| Formula | Space group | Method | Density of states within about 0.2 eV of the Fermi energy [states/eV per atom] | Mean Fermi velocity ⟨v<sub>F</sub>⟩ [10⁵ m/s] | DOS spin polarization near E<sub>F</sub> [%] | Highest spin magnetic moment among all atomic sites [Bohr magnetons] | Direction-averaged Drude plasma frequency [eV] | ħω_p,ab [eV] |
|---|---|---|---|---|---|---|---|---|
| IrCo2Ag | P3m1 | DFT (PBE) | 0.873 | 3.333 | -16.67 | 1.750 | 5.403 | 6.107 |